Calculated properties

Compound & Symmetry & Case & Method & Remark & Result \\
\hline
amorphous In-Ga-Zn oxide (In:Ga:Zn = 3:1:1) & - & Ga atom (bonded to 4 O; 3.21 Å from the defect) at an O vacancy holding one H (charge -1; as H on metal; the missing O was bonded to 2 In and 2 Zn; nearest metals Zn at 2.0 Å, In at 2.3 Å, In at 2.4 Å, Ga at 2.5 Å and Zn at 2.6 Å) & r2SCAN & not checked against measurements; a learned potential made the glass; it may ionize in a larger cell; metals trap two of the electrons, and in HSE06 such forms are almost never as stable as charge +1; without the cell's charged background, about 0.2 eV higher per unit of positive charge; with the core hole its sign may differ & initial-state Ga 1s binding-energy shift (relative to its element's mean in the defect-free film) 0.10 eV; initial-state Ga 1s binding-energy shift (relative to the same atom without the defect) -0.04 eV \\
InAs & F-43m & in tension along [100], other stresses relaxed & r2SCAN & not checked against measurements & engineering tensile strain at the peak stress 32.5 % \\